At the DD-PBE0 on HSE06 geometries level, the complex formed by the oxygen vacancy and silicon on the hafnium site in HfZrO4 in Pc (polar orthorhombic phase, Hf and Zr in alternate (001) planes, charge +1, spin 1/2, on the O site with 2 Hf and 2 Zr at a mean 2.19 Å, about C1 symmetry, nucleus: O with 2 Zr at 2.03 to 2.18 Å and 1 Hf at 2.09 Å, 3.5 Å from the atom with the most spin) (remark: this charge is never the stable one) shows an isotropic ¹⁷O hyperfine coupling a of -5.38 MHz, an axial ¹⁷O hyperfine coupling b (A∥ = a + 2b) of -2.58 MHz, a quadrupole coupling eQVzz/h of ¹⁷O of 1.82 MHz and a net spin on the atom (in its Voronoi cell) of 0.031 electrons.
According to B3LYP-D4/C-PCM, TS3 of aqueous Si-Ge bond cleavage in Si(OH)3-GeH3 (a SiGe cluster model) by HF with H3O⁺ (3 further explicit waters, etchant at 1 mol/L, its parts already together, associative path; at this point: 2 H transfers) has a Si-Ge distance (bond to the leaving group) of 4.058 Å and a magnitude of the imaginary frequency of 719 cm-1.
According to PBEsol on HSE06 geometries, selenium on the oxygen site in baddeleyite-type HfO2 (charge +3, spin 1/2, on the O site with 3 Hf at a mean 2.08 Å, about C1 symmetry, nucleus: O with 1 Se at 1.93 Å and 3 Hf at 2.17 to 2.30 Å, 1.93 Å from the atom with the most spin) (remark: this charge is never the stable one) has an isotropic ¹⁷O hyperfine coupling a of -23.2 MHz, an axial ¹⁷O hyperfine coupling b (A∥ = a + 2b) of -21.4 MHz, a quadrupole coupling eQVzz/h of ¹⁷O of -5.32 MHz and a net spin on the atom (in its Voronoi cell) of 0.131 electrons.
According to HISS, the complex formed by silicon on the gallium site and calcium on the gallium site in GaN (spin-polarized, total moment 1 μB at charge state +1 and 0 μB at charge state 0) has a mass-weighted displacement ΔQ between the charge states (+1/0) of 2.00 amu^½ Å and a largest displacement of an atom between the charge states (+1/0) of 0.13 Å.
According to r2SCAN+rVV10//rev-vdW-DF2, CH3NCH adsorbed on Al/Ru-terminated RuAl(110) (remark: the same calculation in rev-vdW-DF2 missed its lab check; the slab's lower magnetic state isn't used) has a formation energy (against CH4(g), NH3(g) and H2(g)) of 1.47 eV.
At the r2SCAN+rVV10//rev-vdW-DF2 level, the reaction SiCl3CH3* → SiCl2CH3* + Cl* on Co/Si-terminated CoSi2(110) (remark: not checked against measurements) shows a reaction energy (each species adsorbed separately) of -0.93 eV.
According to r2SCAN-D4//ωB97X-D3(BJ), the reactant complex of the gas-phase protolysis Pt(acac)2 + H2O2 → Pt(acac)(OOH) + Hacac (singlet; Hacac: acetylacetone (enol), acac: acetylacetonate) (remark: not checked against measurements) has an enthalpy at 298 K relative to the separated reactants of -34.5 kJ/mol.
At the PBEsol on HSE06 geometries level, the complex formed by the oxygen vacancy and aluminum on the lanthanum site in A-La2O3 (charge -1, spin 1/2, on the O site with 4 La at a mean 2.39 Å, about Cs symmetry, nucleus: Al with 3 O at 1.84 to 1.86 Å, part of the defect, 3.93 Å from the atom with the most spin) (remark: the isotropic part lacks core polarization) shows an isotropic ²⁷Al hyperfine coupling a of -15.2 MHz and an axial ²⁷Al hyperfine coupling b (A∥ = a + 2b) of 0.37 MHz.
According to r2SCAN, the W adatom on Si-terminated C11b WSi2(101) (ideal cut, lowest-energy termination) (remark: not checked against measurements; a lower path may exist; uses lower magnetic states in which it wasn't relaxed; this ideal face wouldn't be stable in equilibrium) has a Vineyard attempt frequency (across [010]) of 12 THz and a magnitude of the saddle's imaginary frequency (across [010]) of 2.1 THz.
Measurements on In2O3 (Ia-3) find a = 10.121 Å (cubic bixbyite, single crystal, melt-grown). At the RPBE level, cubic In2O3 in Ia-3 (bixbyite structure) shows a lattice constant a of 10.379 Å.
According to HSE06, a V_Si + 3H complex near the amorphous SiO2/amorphous InGaZnO4 interface (1.8 Å deep in a-SiO2, measured from interface 1) (remark: one site in one model; includes a wider rearrangement of the stack; an unsure charge correction; not checked against measurements) has a binding energy (positive if bound) relative to 3 free H atoms (charge -1 before and after) of 13.79 eV and a binding energy (positive if bound) relative to 3 free H atoms (Fermi level at the CBM of amorphous InGaZnO4) of 12.21 eV.
At the r2SCAN level, Ni migration by the vacancy mechanism in NbN in P-6m2 (on N's site, paired with a vacancy of N, rich limits set by the pure elements or spontaneous vacancies, ignoring other compounds) (remark: this method missed its lab check; diffusion in real samples may be far faster) shows an activation energy of diffusion with equilibrium vacancies (Nb-rich) of 3.97 eV and an activation energy of diffusion with equilibrium vacancies (N-rich) of 6.63 eV.